Calculated properties

| Formula | Symmetry | Theory | Remark | Net moment [μB/atom] |
|---|---|---|---|---|
| A15 IrNb₃ | - | r2SCAN | - | 0.0 |
| V₂CuO₆ | P1̄ | r2SCAN+U | the magnetic order is undecided | 0.0 |
| In₂PbO₅ | Pnma | r2SCAN | - | 0.0 |
| Cd5SeS4 | R3m | r2SCAN+rVV10 | - | 0.0 |
| Mg₄GeSi | R3̄m | HSE06 | - | 0.0 |
| CuPdCa₂ | P2₁/m | r2SCAN | - | 0.0 |
| In₆TeO₁₂ | R3̄ | HSE06 | - | 0.0 |
| Zr3Ag4 | I4/mmm | r2SCAN | the magnetic order is undecided | 0.0 |